Relaxed structures from a DFT study of the recoil ejection of AlF from the surface of fluorinated α-Al2O3(0001), with 15.3 bridging F per nm², then modified (O replaced by 2 F: 2.9 per nm²)

They can include metastable forms, forms that only their symmetry keeps from distorting, and reference structures, such as a clean host or a free molecule. Many lattices were held, and may come from another functional. Learned potentials proposed many of the starting structures, and made any amorphous part.

A slab (42 Al, 50 F and 38 O atoms), relaxed in r2SCAN with the first 28 atoms held:
130
Lattice="12.5758 0 0 -6.2879 10.891 0 0 0 23" pbc="T T F"
F 10.91 0.639 2
F 1.387 1.123 2.001
F 3.873 1.349 2.001
F 6.419 2.195 2.001
F 9.472 2.679 2
F -0.618 2.905 2
F 1.928 3.751 2
F 4.981 4.235 2
F 7.466 4.461 2
F -2.563 5.307 2
F 0.489 5.791 2
F 2.975 6.017 2
F 5.521 6.863 2
F -4.002 7.347 2
F -1.516 7.573 2
F 1.03 8.419 2.001
F 4.082 8.903 2
F 6.568 9.129 2
F -3.462 9.975 2
F -0.409 10.459 2
F 2.077 10.684 2
Al 5.391 1.038 2.824
Al 0.899 2.593 2.824
Al 8.984 4.149 2.824
Al 4.492 5.705 2.824
Al 0.001 7.261 2.824
Al -4.491 8.817 2.824
Al 3.594 10.373 2.824
Al 6.286 3.631 3.132
Al 5.389 8.304 3.15
Al 2.696 0.521 3.151
Al 10.788 2.08 3.151
Al 1.794 5.181 3.151
Al -2.684 6.735 3.168
Al 0.892 9.854 3.153
O -0.199 1.614 4.03
O -4.789 10.261 4.028
O 4.309 0.09 4.083
O 6.786 0.584 4.065
O 9.608 0.922 4.066
O 2.3 2.109 4.069
O 5.107 2.503 4.059
O 7.859 3.196 4.067
O 10.361 3.681 4.065
O 0.648 4.046 4.071
O 3.382 4.752 4.075
O 5.872 5.206 4.064
O 8.687 5.603 4.09
O -1.101 6.279 4.109
O 1.388 6.78 4.09
O 4.219 7.144 4.076
O 6.975 7.852 4.073
O -3.117 8.313 4.075
O -0.286 8.733 4.069
O 2.479 9.414 4.074
O 4.975 9.886 4.068
Al 12.568 0.01 4.883
Al 8.106 1.554 4.887
Al 3.578 3.128 4.899
Al 7.13 6.212 4.864
Al 2.703 7.79 4.895
Al -1.863 9.34 4.939
Al -0.848 4.605 4.985
Al 5.405 1.148 5.367
Al 0.921 2.55 5.432
Al 8.949 4.127 5.373
Al 4.482 5.707 5.447
Al 0.026 7.239 5.413
Al -4.491 8.902 5.383
Al 3.605 10.373 5.435
O -0.594 3.168 6.138
F -1.394 8.025 6.093
O -3.187 9.826 6.133
O 11.201 0.483 6.233
O 1.144 0.925 6.232
O 6.711 2.067 6.248
O 9.195 2.523 6.208
F -2.322 5.077 6.152
O 5.835 6.694 6.241
F 8.247 7.244 6.221
O 6.567 9.44 6.225
F -0.547 10.421 6.184
O 8.366 0.107 6.264
O 3.911 1.656 6.252
O 2.209 3.58 6.257
O 4.714 4.078 6.259
O 7.53 4.837 6.294
O 2.953 6.326 6.261
O 1.294 8.274 6.277
O 3.807 8.73 6.251
O 0.121 5.66 6.371
Al 10.844 2.148 7.098
Al 2.804 0.376 7.172
Al 6.292 3.651 7.198
Al 1.756 5.154 7.182
Al 5.419 8.299 7.157
Al 0.931 9.842 7.238
Al 0.035 0.027 7.477
Al 8.127 1.58 7.479
Al 3.59 3.069 7.501
Al 2.715 7.757 7.497
Al 7.301 6.211 7.57
Al -0.983 5.08 8.049
F -1.62 6.696 8.044
F -1.971 3.635 8.135
F 7.092 0.42 8.32
F 9.657 1.319 8.287
F -0.462 1.518 8.281
F 2.61 1.871 8.306
F 5.123 2.818 8.332
F 7.618 3.043 8.313
F 3.071 4.539 8.326
F 6.191 5.087 8.337
F 1.677 6.615 8.342
F 4.248 7.46 8.308
F 6.764 7.719 8.268
F -0.301 9.114 8.313
F 5.29 9.743 8.298
F -4.746 10.544 8.304
F -2.193 10.746 8.334
F 0.584 4.401 8.403
F 2.226 9.221 8.356
F 8.697 6.009 8.587
F -3.057 8.48 9.079
Al -1.617 9.457 9.469
Al -2.552 6.797 9.726
F -1.506 5.303 9.793
F -1.205 7.878 10.288
F -1.319 10.466 10.732
F -3.499 6.668 11.074

A slab (42 Al, 50 F and 38 O atoms), relaxed in PBEsol with the first 28 atoms held:
130
Lattice="12.5758 0 0 -6.2879 10.891 0 0 0 23.1" pbc="T T F"
F 10.91 0.639 2
F 1.387 1.123 2.001
F 3.873 1.349 2.001
F 6.419 2.195 2.001
F 9.472 2.679 2
F -0.618 2.905 2
F 1.928 3.751 2
F 4.981 4.235 2
F 7.466 4.461 2
F -2.563 5.307 2
F 0.489 5.791 2
F 2.975 6.017 2
F 5.521 6.863 2
F -4.002 7.347 2
F -1.516 7.573 2
F 1.03 8.419 2.001
F 4.082 8.903 2
F 6.568 9.129 2
F -3.462 9.975 2
F -0.409 10.459 2
F 2.077 10.684 2
Al 5.391 1.038 2.824
Al 0.899 2.593 2.824
Al 8.984 4.149 2.824
Al 4.492 5.705 2.824
Al 0.001 7.261 2.824
Al -4.491 8.817 2.824
Al 3.594 10.373 2.824
Al 6.286 3.632 3.15
Al 2.696 0.521 3.168
Al 10.788 2.08 3.17
Al 1.795 5.182 3.168
Al -2.684 6.735 3.183
Al 5.39 8.304 3.168
Al 0.892 9.854 3.17
O -0.2 1.618 4.049
O -4.791 10.262 4.041
O 4.309 0.092 4.096
O 6.785 0.582 4.08
O 9.61 0.922 4.081
O 2.298 2.109 4.083
O 5.107 2.504 4.072
O 7.859 3.196 4.08
O 10.362 3.683 4.082
O 0.648 4.045 4.087
O 3.382 4.754 4.089
O 5.871 5.206 4.08
O 8.69 5.603 4.106
O -1.102 6.278 4.119
O 1.388 6.781 4.102
O 4.221 7.145 4.092
O 6.976 7.854 4.09
O -3.119 8.313 4.087
O -0.287 8.732 4.085
O 2.478 9.416 4.089
O 4.974 9.886 4.084
Al -0.008 0.011 4.908
Al 8.105 1.554 4.91
Al 3.577 3.128 4.921
Al 7.132 6.212 4.889
Al 2.703 7.791 4.919
Al -0.846 4.611 5.004
Al -1.863 9.341 4.958
Al 5.404 1.147 5.382
Al 0.918 2.552 5.449
Al 8.953 4.127 5.39
Al 0.024 7.245 5.425
Al -4.492 8.902 5.399
Al 4.483 5.708 5.463
Al 3.604 10.374 5.452
F -1.405 8.017 6.117
O 9.198 2.52 6.232
O -0.597 3.179 6.173
F -2.32 5.089 6.188
F 8.26 7.241 6.248
O -3.185 9.823 6.157
F -0.554 10.415 6.208
O 8.363 0.107 6.289
O 11.202 0.487 6.259
O 1.146 0.924 6.257
O 3.908 1.655 6.274
O 6.713 2.068 6.268
O 2.209 3.583 6.278
O 4.714 4.076 6.28
O 7.53 4.838 6.317
O 2.948 6.326 6.282
O 5.839 6.695 6.269
O 1.294 8.278 6.3
O 3.808 8.728 6.275
O 6.564 9.441 6.25
O 0.116 5.664 6.39
Al 10.843 2.147 7.13
Al 2.806 0.373 7.198
Al 6.292 3.652 7.221
Al 1.748 5.154 7.206
Al 5.418 8.297 7.186
Al 0.93 9.842 7.27
Al 0.035 0.027 7.512
Al 8.127 1.581 7.512
Al 3.588 3.07 7.532
Al 2.712 7.756 7.529
Al 7.304 6.211 7.607
Al -0.998 5.074 8.058
F -1.618 6.707 8.083
F -2 3.63 8.179
F 9.658 1.309 8.329
F -0.459 1.521 8.326
F 2.601 1.87 8.342
F 7.623 3.051 8.35
F 4.249 7.449 8.346
F 6.769 7.725 8.313
F 5.281 9.743 8.337
F -4.743 10.534 8.343
F 7.081 0.424 8.358
F 5.126 2.811 8.368
F 0.576 4.391 8.427
F 3.068 4.544 8.363
F 6.181 5.088 8.373
F 1.666 6.614 8.379
F -0.298 9.105 8.355
F 2.231 9.226 8.397
F -2.186 10.751 8.37
F 8.701 5.996 8.628
F -3.062 8.484 9.144
Al -1.613 9.462 9.524
F -1.49 5.292 9.829
Al -2.539 6.79 9.782
F -1.19 7.881 10.349
F -1.319 10.485 10.787
F -3.497 6.639 11.128

A slab (42 Al, 50 F and 38 O atoms), relaxed in RPBE with the first 28 atoms held:
130
Lattice="12.5758 0 0 -6.2879 10.891 0 0 0 23.1" pbc="T T F"
F 10.91 0.639 2
F 1.387 1.123 2.001
F 3.873 1.349 2.001
F 6.419 2.195 2.001
F 9.472 2.679 2
F -0.618 2.905 2
F 1.928 3.751 2
F 4.981 4.235 2
F 7.466 4.461 2
F -2.563 5.307 2
F 0.489 5.791 2
F 2.975 6.017 2
F 5.521 6.863 2
F -4.002 7.347 2
F -1.516 7.573 2
F 1.03 8.419 2.001
F 4.082 8.903 2
F 6.568 9.129 2
F -3.462 9.975 2
F -0.409 10.459 2
F 2.077 10.684 2
Al 5.391 1.038 2.824
Al 0.899 2.593 2.824
Al 8.984 4.149 2.824
Al 4.492 5.705 2.824
Al 0.001 7.261 2.824
Al -4.491 8.817 2.824
Al 3.594 10.373 2.824
Al 2.696 0.52 3.2
Al 10.788 2.082 3.205
Al 6.286 3.633 3.183
Al 1.791 5.181 3.205
Al -2.682 6.73 3.217
Al 5.389 8.304 3.203
Al 0.891 9.853 3.207
O 4.306 0.085 4.134
O 6.787 0.58 4.124
O 9.604 0.924 4.124
O -0.199 1.606 4.08
O 2.305 2.106 4.125
O 5.104 2.506 4.114
O 7.854 3.192 4.123
O 10.364 3.681 4.115
O 0.643 4.046 4.126
O 3.379 4.75 4.129
O 5.873 5.206 4.12
O 8.675 5.608 4.137
O 1.394 6.783 4.145
O 4.218 7.148 4.13
O 6.975 7.85 4.132
O -3.114 8.313 4.121
O -0.289 8.735 4.127
O 2.472 9.411 4.134
O 4.975 9.883 4.124
O -4.79 10.263 4.08
O -1.099 6.274 4.155
Al 12.565 0.007 4.972
Al 8.104 1.555 4.979
Al 3.577 3.13 4.985
Al 7.127 6.213 4.958
Al 2.705 7.79 4.985
Al -1.862 9.331 5.015
Al -0.848 4.612 5.094
Al 5.404 1.143 5.435
Al 8.956 4.132 5.434
Al -4.49 8.902 5.449
Al 0.917 2.543 5.497
Al 4.485 5.71 5.52
Al 0.025 7.23 5.487
Al 3.596 10.373 5.514
O -0.595 3.159 6.236
F -2.341 5.116 6.23
F -1.416 7.989 6.199
O -3.179 9.811 6.241
O 11.194 0.486 6.343
O 1.151 0.919 6.338
O 9.204 2.53 6.317
O 5.839 6.698 6.344
F 8.296 7.244 6.346
O 6.567 9.429 6.33
F -0.56 10.41 6.313
O 8.358 0.098 6.388
O 3.915 1.635 6.37
O 6.708 2.071 6.352
O 2.202 3.576 6.363
O 4.719 4.077 6.363
O 7.544 4.838 6.416
O 2.948 6.321 6.365
O 1.274 8.279 6.407
O 3.809 8.727 6.36
O 0.131 5.663 6.479
Al 10.851 2.164 7.225
Al 2.823 0.347 7.317
Al 6.293 3.657 7.33
Al 1.74 5.151 7.296
Al 5.426 8.289 7.289
Al 0.911 9.83 7.412
Al 0.035 0.031 7.607
Al 8.131 1.577 7.612
Al 3.585 3.061 7.632
Al 2.713 7.753 7.632
Al 7.359 6.205 7.737
F -1.994 3.678 8.314
F -0.439 1.54 8.446
Al -0.98 5.1 8.403
F -1.572 6.727 8.357
F 6.797 7.728 8.436
F 7.071 0.436 8.496
F 9.664 1.318 8.458
F 2.594 1.869 8.474
F 5.123 2.805 8.497
F 7.637 3.053 8.477
F 3.08 4.547 8.478
F 6.191 5.105 8.505
F 1.656 6.619 8.512
F 4.253 7.43 8.47
F 2.248 9.227 8.537
F 5.273 9.751 8.461
F -4.748 10.508 8.464
F 0.59 4.38 8.616
F -0.298 9.097 8.581
F -2.19 10.728 8.56
F 8.709 6.002 8.862
F -3.093 8.507 9.515
Al -1.594 9.496 9.797
Al -2.571 6.808 10.142
F -1.499 5.283 10.16
F -1.179 7.895 10.686
F -1.297 10.55 11.051
F -3.532 6.592 11.491
